DFT results

| crystal | symmetry | system | functional | result |
|---|---|---|---|---|
| Cs2MoOF5 | I4mm | - | DFT-HSE06 | lowest q = 0 optical phonon frequency ν_opt (minus sign if imaginary) 23.60 cm^-1 |
| NiAs-type SnCu | - | (10-10) plane strained biaxially by +1.2% | HSE03 | lowest q = 0 optical phonon frequency ν_opt (minus sign if imaginary) 97.18 cm^-1 |
| L12 TiAl3 | Pm-3m | (001) plane strained biaxially by -0.5% | DFT-HSE06 | lowest q = 0 optical phonon frequency ν_opt (minus sign if imaginary) 268.1 cm^-1 |
| CaSn2 | P-3m1 | under uniaxial strain of +4.5% in the [11-20] direction | optPBE-vdW | lowest q = 0 optical phonon frequency ν_opt (minus sign if imaginary) 123.5 cm^-1 |
| Sn2GeSi | P-6m2 | - | DFT-PBEsol | lowest q = 0 optical phonon frequency ν_opt (minus sign if imaginary) 34.69 cm^-1 |
| In5GaAs3Sb3 | P3m1 | - | DFT-r2SCAN | lowest q = 0 optical phonon frequency ν_opt (minus sign if imaginary) 25.06 cm^-1; Tr(κ_L)/3 at 300 K 7.467 W/m·K; basal-plane (⊥ c) lattice thermal conductivity at T = 300 K 7.933 W/m·K; average lattice thermal conductivity of the isotopically pure crystal at 300 K 7.491 W/m·K |
| InGaAlAs3 | Cc | - | DFT-PBEsol | lowest q = 0 optical phonon frequency ν_opt (minus sign if imaginary) 49.98 cm^-1 |
| TiRuCu2 | P4/mmm | - | DFT-PBEsol | lowest q = 0 optical phonon frequency ν_opt (minus sign if imaginary) 174.0 cm^-1; ab-plane electron-phonon resistivity at 300 K 14.85 μΩ-cm; c-axis electron-phonon resistivity at 300 K 12.40 μΩ-cm; electron-phonon coupling parameter 0.089; electronic mean free path at T = 300 K 28.24 nm |
| rock-salt GaN | Fm-3m | -1% biaxial strain in the (111) plane | PET-OMat-S+D3(BJ) (machine-learned potential) | lowest q = 0 optical phonon frequency ν_opt (minus sign if imaginary) 254.4 cm^-1 |
| AlGeS2 | R-3m | - | DFT-PBEsol | lowest q = 0 optical phonon frequency ν_opt (minus sign if imaginary) -28.55 cm^-1 |
| Hg4SeTe3 | P3m1 | - | DFT-PBEsol | lowest q = 0 optical phonon frequency ν_opt (minus sign if imaginary) 17.40 cm^-1 |
| SnPt3Ge2 | P6/mmm | - | DFT-PBEsol | lowest q = 0 optical phonon frequency ν_opt (minus sign if imaginary) -33.45 cm^-1 |
| Zn3Se2Te | C222 | - | Stillinger-Weber (force field) | lowest q = 0 optical phonon frequency ν_opt (minus sign if imaginary) 87.12 cm^-1 |
| BaCdO2 | P3121 | - | r²SCAN+D3(BJ) | lowest q = 0 optical phonon frequency ν_opt (minus sign if imaginary) 20.58 cm^-1; average high-frequency dielectric constant 4.096; directionally averaged long-wavelength refractive index 2.024; refractive index difference n_e − n_o -0.007 |
| Mg6SeTe5 | R3 | (10-10) plane strained biaxially by +1% | DFT-HSE06 | lowest q = 0 optical phonon frequency ν_opt (minus sign if imaginary) 43.88 cm^-1 |
| SiHF3 | Cmc21 | 4.5 GPa | rVV10 | lowest q = 0 optical phonon frequency ν_opt (minus sign if imaginary) 77.39 cm^-1 |